Simulation summary

r2SCAN+U+rVV10 predicts that Sr2VCl6 [P21/c] has an electron density of states mass of 8.8 m_e, an effective density of conduction states at 300 K of 6.6e+20 per cm³, a distance to the next conduction band of its spin of 0.00 eV, a distance to the conduction bottom of the other spin of 0.30 eV, a hole mass of 10 m_e and a hole density of states mass of 5.2 m_e.

DFT-r2SCAN gives V6InGa [Pm-3] a wavelength (dip in reflectance) of 700 nm and a reflectance (dip in reflectance) of 53 %.

DFT-r2SCAN predicts that Sc4Pt7Ga6 [#229] has a states at the Fermi level of 0.28 per eV per atom.

r2SCAN+U gives Ca2FeSbO6 [#87] a computed least direct gap of 2.72 eV and a computed band gap with spin-orbit coupling of 2.58 eV.

DFT-r2SCAN gives Ba8In2Ga [#12] a shear modulus of 9.3 GPa, a Young's modulus of 23.0 GPa, a Poisson ratio of 0.24, a density of 4.60 g/cm³, a hydrostatic bulk modulus of 14.3 GPa and a universal anisotropy index of 0.43.

DFT-r2SCAN predicts that Rb2Li2HfO4 [#12] has a r2SCAN gap without the coupling of 4.35 eV.

DFT-r2SCAN predicts that ScCo4P2 [#136] has a shear modulus of 103 GPa, a Young's modulus of 263 GPa, a Poisson ratio of 0.27, a density of 6.84 g/cm³, a hydrostatic bulk modulus of 190 GPa and a universal anisotropy index of 0.22.

DFT-r2SCAN gives LaCuAl [#12] an interband ε2 (0.5 eV) of 67, an interband ε2 (0.75 eV) of 42, an interband ε2 (1 eV) of 29, an interband ε2 (1.25 eV) of 26, an interband ε2 (1.5 eV) of 24 and an interband ε2 (2 eV) of 18.

r2SCAN+U gives Cs2PbMnF6 [#225] an electron density of states mass of 5.7 m_e, an effective density of conduction states at 300 K of 3.4e+20 per cm³, a distance to the next conduction band of its spin of 0.05 eV, a hole mass of 3.6 m_e, a hole density of states mass of 7.0 m_e and an effective density of valence states at 300 K of 4.6e+20 per cm³.

DFT-HSE06 gives K3CeP2S8 [#14] a computed least direct gap of 3.45 eV.

r2SCAN+rVV10 gives Y5Br8 [#12] a states at the Fermi level per eV per atom of its element (Y 4d) of 0.61 and a states at the Fermi level per eV per atom of its element (Br 4p) of 0.024.

r2SCAN+U gives Ba3Fe2HfO8 [P-3m1] a sizes of spin moments (with spin-orbit coupling, Fe) of 3.63 μB.

r2SCAN+U predicts that (VO)3(AsO4)2·2H2O [#2] has a formation energy of -1.77 eV per atom.

DFT-r2SCAN gives Mg2Pd4Au3 [#12] a resistivity times mean free path along worst axis of 19.3 ×10⁻¹⁶ Ω m².

DFT-r2SCAN predicts that Li4PbCrO6 [C2] has an electron effective mass of 26.00 electron masses.

r2SCAN+rVV10 predicts that La2InTe [Pmmm] has a unscreened plasma energy of free electrons of 3.07 eV, a least unscreened plasma energy over polarisations of 2.58 eV, a lowest plasmon of 5.34 eV, a sunlight absorbed by an opaque piece of 54 %, a daylight through a 10 nm film of 47 % and a width of hyperbolic range of 0.00 eV.

DFT-r2SCAN predicts that RhPtAl [#62] has a log moment slope with log volume of 3.27 and a hydrostatic bulk modulus of 225 GPa.

DFT-HSE06 predicts that C6H10Cl2N2 [#2] has a computed band gap of 4.09 eV.

DFT-r2SCAN gives Sc3RuGa3Si2 [#189] (remark: metallic, and in good metals electrons carry most of the heat) a bulk over shear modulus of 1.55, a longitudinal sound speed of 6.26 km/s, a transverse sound speed of 3.68 km/s, a mean sound speed of 4.08 km/s, a Debye temperature of 473 K and a minimum lattice thermal conductivity of 1.2 W/(m K).

DFT-r2SCAN predicts that Sr3Ag9Zn2 [Immm] has a colour CIELAB (L*) of 89, a colour CIELAB (a*) of 0.00, a colour CIELAB (b*) of 1 and a colour CIELAB (C*) of 1.

DFT-r2SCAN gives Ca2PdSi [#38] a volume of 24.8 Å³ per atom.

r2SCAN+U predicts that Na2Cu2TeO6 [C2/m] has a quadrupole coupling size (Cu) of 79.4 MHz, a highest NQR line (Cu) of 39.9 MHz, a field gradient Vzz (Te) of 9.39 ×10²¹ V/m² and a field gradient's asymmetry (Te) of 0.68.

DFT-r2SCAN predicts that LaMnGe3 [#107] has a largest spin moment within a sphere of 2.97 μB.

DFT-r2SCAN predicts that Ce3Pt3InSn2 [#38] has a states at the Fermi level per eV per atom of its element (Ce 5d) of 0.28, a states at the Fermi level per eV per atom of its element (Ce 4f) of 1.76, a states at the Fermi level per eV per atom of its element (Pt 5d) of 0.066, a states at the Fermi level per eV per atom of its element (In 5s) of 0.013, a states at the Fermi level per eV per atom of its element (In 5p) of 0.17 and a states at the Fermi level per eV per atom of its element (Sn 5s) of 0.012.

DFT-r2SCAN predicts that BaPdAg2Ga4 [R-3m] has an electrons per atom (filled shells, Ga 4s) of 1.3, a band centre from the Fermi level (filled shells, Ga 4s) of -6.22 eV, an electrons per atom (filled shells, Ga 4p) of 2.3 and a band centre from the Fermi level (filled shells, Ga 4p) of -3.21 eV.

DFT-r2SCAN gives VNiPt4 [#12] a mean Bader charge (V) of 1.41 e, a mean Bader charge (Ni) of 0.36 e and a mean Bader charge (Pt) of -0.44 e.

DFT-r2SCAN gives HfRh [#62] an interband ε2 (0.5 eV) of 68, an interband ε2 (0.75 eV) of 58, an interband ε2 (1 eV) of 37, an interband ε2 (1.25 eV) of 26, an interband ε2 (1.5 eV) of 21 and an interband ε2 (2 eV) of 18.

r2SCAN + SOC gives Na4Cd2Si3O10 [#15] a valence spin splitting of 0.00 meV, a valence spin splitting coefficient α of 0.00 eV Å, a conduction spin splitting of 0.00 meV and a conduction spin splitting coefficient α of 0.00 eV Å.

r2SCAN+rVV10 predicts that KTlZnCl4 [#11] has an electrons per atom (filled shells, K 3p) of 6.0, a band centre from the valence band top (filled shells, K 3p) of -11.67 eV, an electrons per atom (filled shells, Tl 6s) of 2.0, a band centre from the valence band top (filled shells, Tl 6s) of -2.64 eV, an electrons per atom (filled shells, Tl 6p) of 0.7 and an electrons per atom (filled shells, Zn 3d) of 10.

r2SCAN+rVV10 predicts that BaAgAsSe3 [#12] has a mean Bader basin volume (Ag) of 22.2 Å³, a mean Bader basin volume (Ba) of 28.1 Å³, a mean Bader basin volume (As) of 22.3 Å³ and a mean Bader basin volume (Se) of 31.6 Å³.

DFT-r2SCAN gives MnPd2Au2 [#12] a computed band gap with spin-orbit coupling of 0.00 eV.

DFT-r2SCAN predicts that Ba2GdSbO6 [R-3] has a mean spins with what they induce (Gd) of 7 μB.